| Formula | Case | Theory | Remark | Result |
|---|---|---|---|---|
| Mg in hcp Ru at the symmetric tilt grain boundary with boundary plane (20-21) and rotation axis [1-210] | solute swapped for a Ru atom 2.4 Å from the plane of the boundary, one per 0.72 nm² of boundary area | DFT-r2SCAN | this method missed its lab check | energy of the segregated solute minus that of the solute on a substitutional site in bulk Ru -0.14 eV |
| fluorine segregated at the Ru(0001)∥O-terminated α-quartz SiO2(0001) coincidence interface | one solute per 0.82 nm² of interface, lattice-matched at 13:4 surface cells with a 13.9° twist, mismatch strain of -0.9% and -0.9% taken up by SiO2 | RPBE | not checked against measurements; an idealized interface, with no sites tried inside the SiO2; a lower, rearranged form isn't counted; may depend strongly on the coverage | segregation energy at the preferred site with respect to the substitutional position in bulk Ru (negative = exothermic) -3.79 eV |
| magnesium segregated at the Ru(0001)∥N-terminated wz-AlN(000-1) coincidence interface | one solute per 0.76 nm² of interface, lattice-matched at 4:3 surface cells with a 30° twist, mismatch strain of 0.5% and 0.5% taken up by AlN | RPBE | not checked against measurements; an idealized interface, with no sites tried inside the AlN | segregation energy at the preferred site with respect to the substitutional position in bulk Ru (negative = exothermic) -1.65 eV |